Simulation summary

crystal	symmetry	method	calculated band gap Eg [eV]	lab value
Sr4Cu2MgTe2Se2F4	P-4m2	HSE06	2.1	-
Sn2GeO4	P21/c	HSE06	2.5	-
Rb3K(TeO3)2	P-3	HSE06	4.8	-
GdAg12Cd12Ga11Te36	Cm	HSE06	0.9	-
NiGaSn	R-3m	PBEsol	0.0	-
BPH	Cm	HSEsol	2.8	-
SrNb6O16	Cm	HSE06	3.6	-
B7AsO12	P21/c	HSE06	6.7	-
Sc6Ta3C6S2Br	P63/mmc	r2SCAN	0.0	-
beryllium silicon nitride	Pmc21	HSE06	6.4	-
Cs2RbTh6Ga14	P6/mmm	r2SCAN+rVV10	0.0	-
YSnGe	Cmcm	r2SCAN	0.0	-
Bi3SCl7	P3m1	HSE06	3.3	-
ferric antimonate	P-421m	HSE06	3.3	-
Ag4Bi2O5	Pnna	HSE06	2.9	-
La3Si2	P4/mbm	r2SCAN	0.0	-
Cs3Bi5O9	P31m	HSE06	3.1	-
La3ScNi3Pt	Pmm2	r2SCAN	0.0	-
Li2MgMn3O8	P4332	HSE06	3.9	-
Na8Ba3SrMg4(PO4)8	P-3	HSE06	7.1	-
SrLa16Au24Al7	Cm	PBEsol	0.0	-
rubidium orthoborate	R-3c	r2SCAN	2.2	-
GeW2AsSe4	P-6	r2SCAN	1.0	-
Zr35Te	P-6m2	r2SCAN	0.0	-
Mo7TeO24	P1	HSE06	3.0	-
CsSr5N10	P4/mmm	HSE06	0.0	-
Al2V4O9	P-3c1	r2SCAN	0.3	-
Ta2NbN3	P-62m	HSE06	0.0	-
NiMn3Mo2N6	R3m	r2SCAN	0.1	-
ZnIn2Se4	Fd-3m	DD-RSH-CAM with spin-orbit coupling	1.4	ZnIn2Se4 (defect chalcopyrite, I-4): band gap = 1.82 eV (298 K)
Zr2O3(TeO3)	P21	HSE06	4.5	-
Ga16TeO24F6	P-3	r2SCAN+rVV10	2.7	-